{"formula": "fluorinated anatase TiO₂(001) with 4.7 terminal F per nm², after adsorption of 0.8 HF per nm²", "case": "1.28 nm² cell", "xc": "r2SCAN+rVV10", "remark": "a rebuilt layer, which a real surface needn't reach; from a provisional projection", "average O-Ti back-bond ICOHP before surface modification (bonds that stay intact, surface O that receives 1 added H) [eV]": -5.91, "⟨ICOHP⟩ of intact O–Ti backbonds, after modification, surface O with 1 added H [eV]": -6.83}